DFT results

Compound; Symmetry; Theory; Result; experiment
CaCl2; Pbca; r2SCAN; "theoretical density 2.45 g/cm3; E_compound − E_competing phases 6 meV/atom; cohesive energy Ec 4.29 eV per atom"; CaCl2 (Pnnm): density 2.16 g/cm³ (298 K), cohesive energy 4.23 eV per atom
Sc7In24SbS48; R3; r2SCANh; "computed band gap in the presence of spin-orbit coupling 1.63 eV; theoretical density 4.46 g/cm3; E_compound − E_competing phases 46 meV/atom"; -